Computed values

crystal & system & method & remark & transition level above valence band of amorphous Al2O3 (+2/+1) [eV] & transition level below conduction band of amorphous Al2O3 (+2/+1) [eV] & transition level above valence band of amorphous SiO2 (+2/+1) [eV] & transition level below conduction band of amorphous SiO2 (+2/+1) [eV] \\
\hline
an O vacancy near the interface of amorphous Al2O3 on amorphous SiO2 & 4.1 Å into the amorphous Al2O3 from interface 2, at a site bonded to 3 Al & HSE & one site in one model; a metastable level; includes a wider rearrangement of the stack; the carrier is trapped on other atoms nearby; not converged with the cell's size; an unsure charge correction; a lower structure may be missing; this method missed its lab check & 4.37 & 1.07 & 4.86 & 2.61 \\